Within DFT-r2SCAN, Fe6Sr4O12Te (I-43m) is found to have a cell volume per atom of 19.7 Å³/atom.

Ti5O8 (titanium oxide) (R3) was studied in r2SCAN+U, where its cell volume per atom equals 11.2 Å³/atom.

MnRh3Sb4 (manganese rhodium antimonide) (Pm) was studied in r2SCAN+rVV10, where its cell volume per atom equals 19.8 Å³/atom.

Ni2NbO5 (nickel niobium oxide) (Pbca) was studied in r2SCAN+U, where its cell volume per atom equals 10.6 Å³/atom.